First-principles data

1. monoclinic CaLa₂SnN [P2/m]: r2SCAN+rVV10 average DOS within approximately ±0.4 eV of the Fermi level 0.451 states/eV per atom
2. Ta7Nb7V7C12P2 [R3], far pair: SG4 average DOS within approximately ±0.4 eV of the Fermi level 0.501 states/eV per atom
3. beta-molybdenum diboride, platinum substituting for molybdenum, 1 in 8: AM05 average DOS within approximately ±0.4 eV of the Fermi level 0.370 states/eV per atom
4. monoclinic Sc₆Te₃SeS₂ [C2/m], chlorine substituting for sulfur, 16.7% Cl: vdW-DF3-opt2 average DOS within approximately ±0.4 eV of the Fermi level 0.479 states/eV per atom
5. A15 niobium-germanium: PBEsol+SOC average DOS within approximately ±0.4 eV of the Fermi level 1.122 states/eV per atom
6. orthorhombic Ba₆ZnHg₂In₃ [Immm]: r²SCAN average DOS within approximately ±0.4 eV of the Fermi level 0.737 states/eV per atom, G_H 14.58 GPa, isotropic Young's modulus in the Voigt–Reuss–Hill (VRH) scheme 36.55 GPa, Γ-point frequency of the computational cell's topmost phonon branch 91.81 1/cm, alloy formation enthalpy from the Fm-3m parent compounds Ba₂ZnIn and Ba₂HgIn -0.070 meV atom⁻¹, ν_VRH 0.254
7. C15 NbCr₂, copper substituting for chromium, 1 in 16: MS0 (remark: doubtful: the average over energy may be far from the value at the Fermi level itself, and can even change the other way) average DOS within approximately ±0.4 eV of the Fermi level 0.937 states/eV per atom
8. tetragonal Sr₂Pd₄ZnSi₃ [P-4m2]: revTPSS average DOS within approximately ±0.4 eV of the Fermi level 0.518 states/eV per atom
9. monoclinic W₄Ir₄MnCo₇ [Pm], middle pair: HSE average DOS within approximately ±0.4 eV of the Fermi level 0.361 states/eV per atom, spin polarization around the Fermi energy 27.22 %, total magnetic moment per cell 24.9 μ_B, largest local magnetic moment (spin contribution) 3.672 μ_B
10. tetragonal CaCoMnGe₂ [I-4m2], silicon substituting for germanium, 1 in 10: GGA-PBEsol average DOS within approximately ±0.4 eV of the Fermi level 0.611 states/eV per atom, spin polarization around the Fermi energy -24.41 %, total magnetic moment per cell 11.83 μ_B, largest local magnetic moment (spin contribution) 2.415 μ_B
11. tetragonal MnPd₅As [P4/mmm], neutral manganese self-interstitial, 28-atom cell: MS-B86bl average DOS within approximately ±0.4 eV of the Fermi level 0.288 states/eV per atom, spin polarization around the Fermi energy 32.18 %, total magnetic moment per cell 23.6 μ_B, largest local magnetic moment (spin contribution) 4.212 μ_B
12. hexagonal Ti₂Sn [P6₃/mmc]: vdW-DF3-opt2 average DOS within approximately ±0.4 eV of the Fermi level 0.942 states/eV per atom
13. MnFe2Pt2Ni5 [P4/mmm], Au substituting for Ni (next to 4 Fe, 4 Ni and 4 Pt), 10% Au: GGA-PBEsol average DOS within approximately ±0.4 eV of the Fermi level 1.214 states/eV per atom, spin polarization around the Fermi energy -22.35 %, total magnetic moment per cell 22.97 μ_B, largest local magnetic moment (spin contribution) 3.142 μ_B
14. tetragonal Zr₃NbAl₁₂ [P4mm]: GGA-PBEsol average DOS within approximately ±0.4 eV of the Fermi level 0.311 states/eV per atom
15. orthorhombic SrInSn₄ [Immm], neutral vacant strontium site, 24-atom cell: HSE average DOS within approximately ±0.4 eV of the Fermi level 0.393 states/eV per atom
16. Hf3ZrC4 [Pm-3m]: HSE (remark: doubtful: the k-mesh, or the interpolation on it, may be too coarse) average DOS within approximately ±0.4 eV of the Fermi level 0.085 states/eV per atom
17. orthorhombic Ca₂RhIr₃Sn₄ [C222]: r2SCAN+SOC average DOS within approximately ±0.4 eV of the Fermi level 0.467 states/eV per atom
18. LaPtSi2 [Cmcm]: DFT-LDA average DOS within approximately ±0.4 eV of the Fermi level 0.380 states/eV per atom
19. monoclinic TaMo₂C₂ [C2/m]: HSE12 average DOS within approximately ±0.4 eV of the Fermi level 0.349 states/eV per atom
20. MnCu3Al4 [P4/mmm], neutral Cu vacancy (next to 8 Al, 5 Cu and 1 Mn), 32-atom cell: r²SCAN average DOS within approximately ±0.4 eV of the Fermi level 0.268 states/eV per atom, spin polarization around the Fermi energy -11.67 %, total magnetic moment per cell 11.71 μ_B, largest local magnetic moment (spin contribution) 3.165 μ_B
21. orthorhombic V₄AuAlB₂ [Amm2]: GGA-PBEsol average DOS within approximately ±0.4 eV of the Fermi level 0.565 states/eV per atom
22. NbWIr3Co3 [Amm2], Zn substituting for Co (site 2 of 2), 1 in 12: HSE12s average DOS within approximately ±0.4 eV of the Fermi level 0.374 states/eV per atom, spin polarization around the Fermi energy 8.74 %, total magnetic moment per cell 20.57 μ_B, largest local magnetic moment (spin contribution) 2.347 μ_B
23. NiAs-type scandium monotelluride, silver substituting for scandium, 1 in 18: r²SCAN average DOS within approximately ±0.4 eV of the Fermi level 0.686 states/eV per atom
24. monoclinic La₂PtGa [P2₁/m], neutral nitrogen interstitial, 32-atom cell: GGA-PBEsol average DOS within approximately ±0.4 eV of the Fermi level 0.940 states/eV per atom